DFT results

MoOCl₄ adsorbed on Mo(110) already carrying 6.2 O adatoms per square nanometre, simulation cell of 1.12 nm² in the surface plane by rev-vdW-DF2 (remark: an adsorbed state may be short-lived; it may split as it lands) => net adsorbate charge (Bader partitioning of the electron density) -2.02 e, adsorption-induced work function change 0.71 eV, highest unscaled harmonic adsorbate frequency ω_max 442 cm^-1
amorphous In-Ga-Zn oxide (In:Ga:Zn = 4:2:3), In atom (neighbours O at 2.08, 2.12, 2.13, 2.24 and 2.25 Å; nearest metal Ga at 3.19 Å; 2.34 Å from the defect) at an O vacancy (charge +2; the missing O was bonded to 2 In and 1 Ga; nearest metals In at 2.3 Å, In at 2.3 Å, Ga at 2.4 Å, Zn at 2.6 Å and Zn at 3.4 Å) by r2SCAN (remark: not checked against measurements; a learned potential made the glass; without the cell's charged background, about 0.2 eV higher per unit of positive charge; with the core hole its sign may differ) => In 1s binding energy shift in the initial-state approximation, relative to the In mean in the pristine film 0.74 eV, initial-state indium 1s core-electron binding energy minus that of the same atom without the defect 0.72 eV
gaseous AsH2(OSiMe3), name: (trimethylsiloxy)arsine by binary-encounter-Bethe (BEB) theory on Hartree-Fock orbitals with an ωB97M-V threshold (remark: not checked against measurements) => total cross section for ionization by electron impact at 10 eV 0.0427 Å², total cross section for ionization by electron impact at 12 eV 0.513 Å², total cross section for ionization by electron impact at 15 eV 1.92 Å², total cross section for ionization by electron impact at 20 eV 5.94 Å², total cross section for ionization by electron impact at 30 eV 11.7 Å², total cross section for ionization by electron impact at 50 eV 16.3 Å²
amorphous SiO₂ surface with an OH density of 4.1 nm⁻², butylphosphonic acid adsorbed, lateral cell area: 1.45 nm² by r²SCAN+rVV10 (remark: one patch of a glass that a learned potential made; the slab has a lower form) => adsorption-induced change in cell dipole moment, positive with the positive end outward -0.05 e Å, ZPE correction to the adsorption energy 0.10 eV, harmonic adsorption entropy at 250 °C and 1 bar -241 J/(mol K)
oxygen vacancy occupied by one hydrogen atom in low-density amorphous InGaZnO₄ (ρ = 5.24 g/cm³), Fermi level at E_c, μ referenced to ½E[O₂] and ½E[H₂] by HSE06 (relaxed in HSE06) (remark: a learned potential made the glass; not checked against measurements) => standard deviation of the formation energy over sites, charge state +1 0.32 eV
In₃AlAs₄ in P-43m, No. 215, C at the In position (C_In), atomically ordered alloy, growth limit most favourable to defect formation, carbon and indium chemical potentials of 0 and -0.72 eV, respectively, measured from the elements by r²SCAN+rVV10 with HSE06 band edges (remark: not checked against measurements) => defect formation energy of the +1 charge state for E_F at the valence band edge 3.65 eV, defect formation energy of the 0 charge state for E_F at the valence band edge 4.63 eV, defect formation energy of the -1 charge state for E_F at the valence band edge 5.98 eV, defect formation energy at mid-gap 4.17 eV
W(001)/o-Hf₀.₅Zr₀.₅O₂/W(001) capacitor with an excess of 6.0 O/nm², O atom (bonded to 1 W at 1.85 Å and 1 Hf at 1.96 Å with an angle of 126°; 1.5 Å into the orthorhombic Hf0.5Zr0.5O2 from the electrode's outer plane that the polarization points away from) in a stack by LAK ΔSCF on r²SCAN geometries (remark: atoms' shifts narrowly missed their lab check; one small model of the interface; the stack has a lower, rebuilt form; the oxide's binding energies are probably too high) => O 1s CEBE (zero at E_F, scale calibrated to one measured line) 530.07 eV
diamond cubic Si in Fd-3m, Cl on Si's site, charge +2, spin 1/2, about C2v symmetry, nucleus: Si with 4 Si at 2.35 to 2.36 Å, 3.89 Å from the atom with the most spin, mean of 2 alike by DD-PBE0 on HSE06 geometries (remark: the isotropic part lacks core polarization) => isotropic hyperfine interaction with the ²⁹Si nucleus -7.75 MHz, ²⁹Si anisotropic hyperfine parameter b (with A∥ = a + 2b) -0.68 MHz